DFT results

Within r²SCAN+rVV10, the 197Au Mössbauer resonance in Rb8AuI4Br3 [#166] is found to have a QS(Au) of -0.19 mm/s, an EFG tensor eigenvalue Vzz for Au of -1.78 ×10²¹ V/m² and an Au quadrupolar asymmetry parameter ηQ of 0.00.
Within r²SCAN + SOC, TiNi4P2 [P42/mnm] is found to have a magnetocrystalline anisotropy constant of -0.069 MJ/m³ and a MAE of -0.035 meV per magnetic atom.
Within DFT-HSE06, valence-band holes in Nd4Cu2O7 [#12] is found to have a maximum PF/τ at 300 K of 11 ×10¹⁰ W/(m K² s), a maximum PF/τ at 600 K of 15 ×10¹⁰ W/(m K² s) and a maximum PF/τ at 900 K of 18 ×10¹⁰ W/(m K² s).
a film of Na2O (110) on ZnAs (010) was studied in r²SCAN+rVV10 with HSE06 band edges, where its valence band offset (Na2O relative to ZnAs) equals -1.80 eV and its conduction band offset (Na2O relative to ZnAs) equals 0.89 eV.